First-principles data

DFT-PBEsol gives HfZrO4 [I-4m2] a net magnetic moment μ of 0.00 μ_B/atom.

r2SCAN+rVV10 gives half-Heusler HfIrAs [F-43m] a net magnetic moment μ of 0.00 μ_B/atom.

DFT-r2SCAN gives RhIr₂PtAl₄ [P4/mmm, no. 123] a net magnetic moment μ of 0.00 μ_B/atom.

r2SCAN+rVV10 gives MoO₃ (molybdic oxide) [I23, no. 197] a net magnetic moment μ of 0.00 μ_B/atom.

r2SCAN+rVV10 gives InSnF₅ [P4, no. 75] a net magnetic moment μ of 0.00 μ_B/atom.

DFT-r2SCAN predicts that Ti₂SiH [I4/mcm, no. 140] has a net magnetic moment μ of 0.00 μ_B/atom.

r2SCAN+D4 predicts that LiICl₄ (lithium tetrachloroiodate) [P1̄, no. 2] has a net magnetic moment μ of 0.00 μ_B/atom.

r2SCAN+rVV10 gives LiBiI4 [P2/c] a net magnetic moment μ of 0.00 μ_B/atom.

optB86b-vdW gives Mg₂In₂SeS₄ [P3̄m1, no. 164] a net magnetic moment μ of 0.00 μ_B/atom.

DFT-r2SCAN gives Lu(H₂PO₂)₃ [R3̄, no. 148] a net magnetic moment μ of 0.00 μ_B/atom.

DFT-HSE06 predicts that Bi₂TeO₆ [Cmce, no. 64] has a net magnetic moment μ of 0.00 μ_B/atom.

DFT-r2SCAN predicts that CrSi2-type WAl₂ [P6₂22, no. 180] has a net magnetic moment μ of 0.00 μ_B/atom.

DFT-r2SCAN predicts that BaMg2GeSi [I4mm] has a net magnetic moment μ of 0.00 μ_B/atom.

DFT-r2SCAN predicts that Cs₂Zn(N₃)₄ [Pca2₁, no. 29] has a net magnetic moment μ of 0.00 μ_B/atom.

r2SCAN+rVV10 gives LaSiI [R3̄m, no. 166] a net magnetic moment μ of 0.00 μ_B/atom.

DFT-r2SCAN gives Hf6Be22B [Fm-3m] (remark: the magnetic order is undecided) a net magnetic moment μ of 0.08 μ_B/atom.